Crystal, Case, Method, Remark, Result
uncovered (111) face of aluminum, "C atom (in C2H5; bonded to 2 H and C, and to Al of the surface) of reacted ZnEt2 (split into C2H5Zn (on Al) and C2H5 (on Al)), coverage 0.91 per nm²", r2SCAN+rVV10, other products may be lower, bond length d(C-H) 1.10 angstrom; d(C–C) 1.53 angstrom; length of the C-Al bond to the substrate 2.02 angstrom; height relative to the topmost heavy atom of the surface before adsorption 2.6 angstrom
dehydrated amorphous SiO2 surface exposing strained silicon atoms and bearing 1.4 free OH groups per square nanometer, "C atom (bonded to 2 H and 2 C; one of 2 alike) of intact adsorbed butanal, coverage 0.69 per nm²", r2SCAN+rVV10, "one small patch, and a learned potential made the glass; the surface is metastable, as it has a lower form; at best metastable, as a reacted form is lower", bond length d(C-H) 1.09 angstrom; minimum C–C bond length 1.46 angstrom; C-C bond length (max) 1.56 angstrom; height relative to the topmost heavy atom of the surface before adsorption 0.9 angstrom
"bare (010) surface of NiSi (space group Pnma, b < a and b < c)", "C atom (bonded to 3 H and C; one of 2 alike) of intact adsorbed acetylacetone (enol), coverage 0.89 per nm²", r2SCAN+rVV10, "the thin slab distorts; the surface is metastable, as it has a lower form", bond length d(C-H) 1.09 angstrom; d(C–C) 1.51 angstrom; height relative to the topmost heavy atom of the surface before adsorption 2.8 angstrom
clean Si(100)-p(2×2) with buckled dimers, "C atom (bonded to 2 H, C and S) of intact adsorbed BuSH, coverage 0.85 per nm²", r2SCAN+rVV10, -, bond length d(C-H) 1.09 angstrom; d(C–C) 1.52 angstrom; bond length d(C-S) 1.83 angstrom; height relative to the topmost heavy atom of the surface before adsorption 1.7 angstrom